| Compound | Case | Functional | Remark | Result |
|---|---|---|---|---|
| Ru(CO)<sub>5</sub>(a) → Ru(CO)<sub>4</sub>(a) + CO(a) on oxygen-precovered ruthenium (0001) at 10.1 O nm⁻² | supercell area of 1.59 nm² | r2SCAN+rVV10//rev-vdW-DF2 | the same calculation in rev-vdW-DF2 missed its lab check on clean surfaces' barriers; the top lies below the separated reactants or products | transition-state level on the energy profile, with the gas-phase reactant as zero -2.80 eV; transition-state energy relative to that on the clean surface, both referenced to the gas phase 2.43 eV |
| the reaction C2H2* → CHC* + H* on Ru/Si-terminated CsCl-type RuSi(110) precovered with 14.4 Si per nm² | 0.97 nm² cell | rev-vdW-DF2 | this method missed its lab check on clean surfaces' barriers; the barrier may be too high, as the path starts above the reactants' lowest state; the surface itself rearranges; the barrier may be too low, as DFT didn't follow the whole path | transition-state level on the energy profile, with the gas-phase reactant as zero -0.60 eV; transition-state energy relative to that on the clean surface, both referenced to the gas phase 0.09 eV |
| reaction Ni(CO)4* → Ni(CO)3* + CO* on Ni-terminated δ-Ni2Si(100) (axes b < a < c) precovered with 13.4 Si per nm² | supercell area of 1.05 nm² | RPBE//rev-vdW-DF2 | - | transition-state level on the energy profile, with the gas-phase reactant as zero 0.81 eV |
| the reaction Al(N(CH3)2)3* → Al(N(CH3)2)2* + N(CH3)2* on Al/Sc-terminated Al3Sc(111) precovered with 5.4 I per nm² | 2.03 nm² cell | RPBE//rev-vdW-DF2 | any barrier to entering the layer is left out | transition-state level on the energy profile, with the gas-phase reactant as zero 1.94 eV |
| reaction Ir(MeCp)(chd)* → Ir(MeCp)* + chd* on Ir(211) precovered with 1.6 (MeCp) per nm² | 1.82 nm² cell, chd: 1,3-cyclohexadiene | optB88-vdW//rev-vdW-DF2 | the same calculation in rev-vdW-DF2 missed its lab check on clean surfaces' barriers | transition-state level on the energy profile, with the gas-phase reactant as zero -1.76 eV |
| reaction Mo(CH2CHCH2)Cp(CO)2* → Mo(CH2CHCH2)Cp(CO)* + CO* on Mo(110) precovered with 11.4 O per nm² | supercell area of 1.75 nm² | RPBE//rev-vdW-DF2 | the layer has a lower arrangement that the search missed; the layer rearranges into a higher form than its reference, and a lower one may exist; only an estimate, as no saddle converged | transition-state level on the energy profile, with the gas-phase reactant as zero 3.36 eV; transition-state energy relative to that on the clean surface, both referenced to the gas phase 5.29 eV |
| the reaction MoOCl4* → MoCl4* + O* on Si-terminated Mo3Si(110) precovered with 5.9 CH3 per nm² | 1.35 nm² cell | RPBE//rev-vdW-DF2 | the layer rearranges into a higher form than its reference, and a lower one may exist | transition-state level on the energy profile, with the gas-phase reactant as zero 1.55 eV; transition-state energy relative to that on the clean surface, both referenced to the gas phase 2.74 eV |
| reaction Rh(acac)(cod)* → Rh(acac)* + cod* on Rh(211) precovered with 11.2 B per nm² | 1.78 nm² cell, acac: acetylacetonate, cod: 1,5-cyclooctadiene | r2SCAN+rVV10//rev-vdW-DF2 | the same calculation in rev-vdW-DF2 missed its lab check on clean surfaces' barriers; the barrier may be far too high, as the path may not begin at the reactant's lowest pose; DFT didn't follow the whole path; the slab's lower magnetic state isn't used | transition-state level on the energy profile, with the gas-phase reactant as zero -2.76 eV |
| the reaction Al(CH3CH(CH2)CH3)2(iPr-amd)* → Al(CH3CH(CH2)CH3)2* + iPr-amd* on Al-terminated NiAl(100) | iPr-amd: N,N'-diisopropylacetamidinate | RPBE//rev-vdW-DF2 | the top lies below the separated reactants or products | transition-state level on the energy profile, with the gas-phase reactant as zero 1.02 eV |
| reaction SiH<sub>3</sub>N(CH<sub>3</sub>)<sub>2</sub>* → N(CH<sub>3</sub>)<sub>2</sub>* + SiH<sub>3</sub>* on Si-terminated tetragonal MoSi<sub>2</sub>(112) precovered with 1.8 C<sub>6</sub>H<sub>6</sub> per nm² | supercell area of 1.65 nm² | RPBE//rev-vdW-DF2 | the barrier may be too high, as the path starts above the reactants' lowest state; the surface itself rearranges; any barrier to entering the layer is left out | transition-state level on the energy profile, with the gas-phase reactant as zero 1.78 eV |
| reaction Al(CH3)3* → Al(CH3)2* + CH3* on Al-terminated γ-TiAl(110) precovered with 6.6 I per nm² | supercell area of 1.37 nm² | r2SCAN+rVV10//rev-vdW-DF2 | the same calculation in rev-vdW-DF2 missed its lab check on clean surfaces' barriers; the saddle has no imaginary mode on a rigid slab; the surface itself rearranges; the layer rearranges into a higher form than its reference, and a lower one may exist; may include a further rebuilding of the surface; getting through the layer probably has a higher barrier; the slab's lower magnetic state isn't used | transition-state level on the energy profile, with the gas-phase reactant as zero 0.91 eV |
| reaction SiCl4* → SiCl3* + Cl* on Si-terminated MnP-type RhSi(011) (axes b < a < c) precovered with 3.8 PF3 per nm² | supercell area of 1.58 nm² | RPBE//rev-vdW-DF2 | - | transition-state level on the energy profile, with the gas-phase reactant as zero 2.58 eV; transition-state energy relative to that on the clean surface, both referenced to the gas phase 1.15 eV |